DFT results

1. GaS, Sb dopant on a S site (SbS) in a sheet, 1 of 18 replaced: SevenNet-l3i5 (machine-learned potential) energy of substitution 1.95 eV
2. tetragonal ordered Sn₀.₂₅Si₀.₇₅ [#115], Bi dopant on a Sn site (BiSn), 1 of 8 replaced: LDA (remark: doubtful: it includes the strain energy of another functional's geometry) energy of substitution 1.07 eV